Computed values

VSe5 in No. 12
functional: r2SCAN+rVV10
net moment: 0.0 μB/atom

NaLi6Au5 in Immm
functional: r2SCAN
net moment: 0.0 μB/atom